| Crystal | System | Method | Remark | Result |
|---|---|---|---|---|
| antiparallel bilayer PtS$_{2}$ with AbC AcB stacking | stacking read from the bottom up, capitals denote anions, electrostatically doped in a symmetric double-gate geometry, carrier temperature 300 K, ions clamped | LDA | not checked against measurements | fraction of carriers in layer 1 from the bottom at an electron density of 0.3×10¹³ cm⁻² 0.40; fraction of carriers in layer 2 from the bottom at an electron density of 0.3×10¹³ cm⁻² 0.60; fraction of carriers in layer 1 from the bottom at an electron density of 1×10¹³ cm⁻² 0.40; fraction of carriers in layer 2 from the bottom at an electron density of 1×10¹³ cm⁻² 0.60; fraction of carriers in layer 1 from the bottom at an electron density of 3×10¹³ cm⁻² 0.41; fraction of carriers in layer 2 from the bottom at an electron density of 3×10¹³ cm⁻² 0.59 |
| a bilayer of WSSe (Se-W-S from the bottom) on WSSe (S-W-Se from the bottom) in AbA BcB stacking | sites lettered from the bottom, anions in capitals, doped by two symmetric gates, carriers at 300 K, atoms held fixed | LDA | not checked against measurements | fraction of carriers in layer 1 from the bottom at an electron density of 0.3×10¹³ cm⁻² 0.57; fraction of carriers in layer 2 from the bottom at an electron density of 0.3×10¹³ cm⁻² 0.43; fraction of carriers in layer 1 from the bottom at an electron density of 1×10¹³ cm⁻² 0.57; fraction of carriers in layer 2 from the bottom at an electron density of 1×10¹³ cm⁻² 0.43; fraction of carriers in layer 1 from the bottom at an electron density of 3×10¹³ cm⁻² 0.56; fraction of carriers in layer 2 from the bottom at an electron density of 3×10¹³ cm⁻² 0.44 |
| double-layer WSi$_{2}$N$_{4}$ with no interlayer rotation and AbBcBbA BcCaCcB stacking order | stacking read from the bottom up, capitals denote anions, electrostatically doped in a symmetric double-gate geometry, carrier temperature 300 K, ions clamped | r2SCAN+rVV10 | not checked against measurements | fraction of carriers in layer 1 from the bottom at an electron density of 0.3×10¹³ cm⁻² 0.06; fraction of carriers in layer 2 from the bottom at an electron density of 0.3×10¹³ cm⁻² 0.94; fraction of carriers in layer 1 from the bottom at an electron density of 1×10¹³ cm⁻² 0.27; fraction of carriers in layer 2 from the bottom at an electron density of 1×10¹³ cm⁻² 0.73; fraction of carriers in layer 1 from the bottom at an electron density of 3×10¹³ cm⁻² 0.41; fraction of carriers in layer 2 from the bottom at an electron density of 3×10¹³ cm⁻² 0.59 |
| a 4-layer stack of MoSe2 in AbA BcB CaC AbA stacking | sites lettered from the bottom, anions in capitals, doped by two symmetric gates, carriers at 300 K, atoms held fixed | LDA | not checked against measurements | fraction of carriers in layer 1 from the bottom at an electron density of 0.3×10¹³ cm⁻² 0.31; fraction of carriers in layer 2 from the bottom at an electron density of 0.3×10¹³ cm⁻² 0.41; fraction of carriers in layer 3 from the bottom at an electron density of 0.3×10¹³ cm⁻² 0.22; fraction of carriers in layer 4 from the bottom at an electron density of 0.3×10¹³ cm⁻² 0.06; fraction of carriers in layer 1 from the bottom at an electron density of 1×10¹³ cm⁻² 0.31; fraction of carriers in layer 2 from the bottom at an electron density of 1×10¹³ cm⁻² 0.39 |
| a parallel bilayer of GaS in AbbA BccB stacking | sites lettered from the bottom, anions in capitals, doped by two symmetric gates, carriers at 300 K, atoms held fixed | rev-vdW-DF2 with spin-orbit coupling | not checked against measurements | fraction of carriers in layer 1 from the bottom at an electron density of 0.3×10¹³ cm⁻² 0.52; fraction of carriers in layer 2 from the bottom at an electron density of 0.3×10¹³ cm⁻² 0.48; fraction of carriers in layer 1 from the bottom at an electron density of 1×10¹³ cm⁻² 0.51; fraction of carriers in layer 2 from the bottom at an electron density of 1×10¹³ cm⁻² 0.49; fraction of carriers in layer 1 from the bottom at an electron density of 3×10¹³ cm⁻² 0.50; fraction of carriers in layer 2 from the bottom at an electron density of 3×10¹³ cm⁻² 0.50 |
| bilayer H-MoTe$_{2}$ at 0° twist with the stacking sequence AbA BcB | stacking read from the bottom up, capitals denote anions, electrostatically doped in a symmetric double-gate geometry, carrier temperature 300 K, ions clamped | r2SCAN+rVV10 | not checked against measurements | fraction of carriers in layer 1 from the bottom at an electron density of 0.3×10¹³ cm⁻² 0.71; fraction of carriers in layer 2 from the bottom at an electron density of 0.3×10¹³ cm⁻² 0.29; fraction of carriers in layer 1 from the bottom at an electron density of 1×10¹³ cm⁻² 0.64; fraction of carriers in layer 2 from the bottom at an electron density of 1×10¹³ cm⁻² 0.36; fraction of carriers in layer 1 from the bottom at an electron density of 3×10¹³ cm⁻² 0.57; fraction of carriers in layer 2 from the bottom at an electron density of 3×10¹³ cm⁻² 0.43 |
| 1L-WS$_{2}$ on 1L-MoS$_{2}$ (R-type, AbA BcB) | stacking listed bottom to top, anions in uppercase, strained to a common in-plane lattice constant, symmetric dual-gate doping, electronic temperature 300 K, fixed atomic positions | LDA | not checked against measurements | fraction of carriers in layer 1 from the bottom at an electron density of 0.3×10¹³ cm⁻² 0.82; fraction of carriers in layer 2 from the bottom at an electron density of 0.3×10¹³ cm⁻² 0.18; fraction of carriers in layer 1 from the bottom at an electron density of 1×10¹³ cm⁻² 0.80; fraction of carriers in layer 2 from the bottom at an electron density of 1×10¹³ cm⁻² 0.20; fraction of carriers in layer 1 from the bottom at an electron density of 3×10¹³ cm⁻² 0.76; fraction of carriers in layer 2 from the bottom at an electron density of 3×10¹³ cm⁻² 0.24 |